First-principles data

DFT (r2SCAN) gives Mg4NiRh6As6 in Im-3m, cubic a modulus of rigidity of 61 GPa and a modulus of elasticity of 158 GPa.
DFT (r2SCAN) gives ZnSc3Ga5TiO15 in C2/m, monoclinic a theoretical bandgap energy of 3.21 eV.
DFT (r2SCAN) predicts that Fe4Ni5Al10 in R-3m, rhombohedral has a D_calc of 5.66 g/cm^3, a signed distance to the hull of all other phases (positive above) of 47 meV/atom, a cohesive energy E_c of 4.55 eV atom⁻¹ and a N(E_F) of 0.31 per eV per atom.
GW (G0W0 from r²SCAN) gives In2Ga13RhO24 in P1 (start: r²SCAN) a theoretical bandgap energy of 2.68 eV.
DFT (r2SCAN) predicts that Nb4Ge4Sb3Te in P4mm, tetragonal has a total magnetic moment per atom of 0.00 Bohr magnetons per atom.
DFT (r2SCAN) gives Ni3Rh2AgGa4Bi in Cmcm an atomic volume of 14.6 A^3/atom.
r²SCAN+rVV10 gives RbGa5 in Pmn21 a ΔE_f of -0.03 eV atom⁻¹.
DFT (r2SCAN) gives the (0001) surface plane of Sc2In2N in R-3m, rhombohedral a work function φ of 4.38 eV.